{"compound": "amorphous In-Ga-Zn oxide (In:Ga:Zn = 2:1:2)", "system": "In atom (neighbours O at 2.09, 2.14 and 2.15 Å; nearest metal Ga at 2.95 Å; 1.79 Å from the defect) with the most spin in its sphere at an O vacancy holding one H (charge 0; as H on metal; the missing O was bonded to 2 In and 1 Ga; nearest metals Ga at 1.6 Å, In at 1.8 Å, In at 3.2 Å, Ga at 3.2 Å and Zn at 3.5 Å)", "method": "r2SCAN", "remark": "a learned potential made the glass; this form is never the stable one in HSE06", "net s spin on the atom (in its PAW sphere) [electrons]": 0.169, "net p spin on the atom (in its PAW sphere) [electrons]": 0.097, "net d spin on the atom (in its PAW sphere) [electrons]": 0.000}
{"compound": "a single Rh adatom on Rh(110)", "method": "RPBE", "remark": "the same calculation in r2SCAN+rVV10 missed its lab check on barriers; functionals disagree on its spin", "hopping diffusion barrier in the easiest direction [eV]": 0.490, "hopping diffusion barrier in the second easiest direction [eV]": 1.307, "barrier for exchange with a surface atom [eV]": 0.774}